{"formula": "free-standing (101) slab of polar orthorhombic (Pca21) Hf0.5Zr0.5O2 with 8 cation layers", "case": "polar axis: c, ordering: alternate Hf/Zr planes, supercell: 1×2, O²⁻ transferred from negative to positive face: 1 per 74 Å²", "xc": "r²SCAN+rVV10", "remark": "not checked against measurements", "surface stress along the cell's 5.04 Å edge (positive if tensile) [N/m]": -1.37, "surface stress perpendicular to the cell's 5.04 Å edge (positive if tensile) [N/m]": 4.03, "magnitude of the shear surface stress along the cell's 5.04 Å edge [N/m]": 0.57}